Calculations on NaCrSe₂ (space group R3̄m) (+3% shear strain between [0001] and [1-100]) with PBEsol yield a highest spin moment of any atom of 2.793 μ_B, a strain energy of 1.604 meV per atom and a shearing stress of 0.872 GPa. Measurements on unstrained NaCrSe2 (R-3m) find an ordered moment of 2.36 μB (for Cr, powder neutron diffraction).
Calculations on Hf2TiVO8 (space group Cm) (+2.4% biaxial strain in the (001) plane) with PBEsol yield a highest spin moment of any atom of 0.969 μ_B and a mean in-plane normal stress in the tension-positive convention of 5.690 GPa.
Calculations on Sr₂CaCr₂O₆ (space group I4/mmm) with r2SCAN yield a highest spin moment of any atom of 2.810 μ_B.
With PBE, we obtain for Ge3CoAs3 (space group P21) a highest spin moment of any atom of 0.000 μ_B.
Calculations on Ca₆MnN₅ (space group P6₃/mcm) (spins ferromagnetic) with PBEsol yield a highest spin moment of any atom of 1.718 μ_B.
Calculations on Ba₂Zr₂Ni₃O₈ (space group I4/mmm) with PBEsol (remark: doubtful) yield a highest spin moment of any atom of 0.178 μ_B.
Calculations on Cu2FeTiSe4 (space group I-42m) with r2SCAN yield a highest spin moment of any atom of 3.294 μ_B and a density of electronic states g(E) within roughly 0.4 eV on either side of the Fermi level of 0.298 states/eV per atom.
Calculations on Nb3Ni4C7 (space group Cmcm) with PBE yield a highest spin moment of any atom of 0.000 μ_B.